Calculated properties

| compound | system | functional | remark | result |
|---|---|---|---|---|
| bilayer of α-In2Se3-type Al2Te3 (fourfold side down) in AbBcA CaAbC stacking | sites labeled bottom to top, uppercase for anions and lowercase for cations | rev-vdW-DF2 | not checked against measurements; rough, as the gap is nearly or fully closed | electrostatic potential of the top vacuum region relative to the bottom one -2068.4 mV; interlayer shear phonon frequency with the layers treated as rigid 11.3 cm-1; rigid-layer LBM frequency 21.4 cm-1 |
| few-layer WS<sub>2</sub> (N = 6) with AbA BcB CaC BcB CaC AbA stacking | sites labeled bottom to top, uppercase for anions and lowercase for cations | HSE06-D3(BJ) on r²SCAN+rVV10 geometries | not checked against measurements | electrostatic potential of the top vacuum region relative to the bottom one -145.8 mV; out-of-plane polarization P_2D (positive upward) -1.291 pC/m |
| a bilayer of BiTeI (I-Bi-Te from the bottom) on BiTeI (Te-Bi-I from the bottom) in AbC AcB stacking | sites lettered from the bottom, anions in capitals | HSE06-D3(BJ) on r²SCAN+rVV10 geometries | not checked against measurements | electrostatic potential of the top vacuum region relative to the bottom one 3.8 mV |
| monolayer ZrSSe on monolayer ZrS<sub>2</sub>, Se-Zr-S from the bottom, in the stacking halfway between AbC AbC and AbC BcA | stacking sequence read from the bottom up, capital letters denote anions, lattice-matched by strain | rev-vdW-DF2 | not checked against measurements | electrostatic potential of the top vacuum region relative to the bottom one 49.1 mV |
| WSSe/BP bilayer (WSSe as Se-W-S from the bottom, BP uppermost) in AbA Ca stacking | stacking sequence read from the bottom up, capital letters denote anions, lattice-matched by strain | HSE06-D3(BJ) on r²SCAN+rVV10 geometries | not checked against measurements | electrostatic potential of the top vacuum region relative to the bottom one -643.0 mV |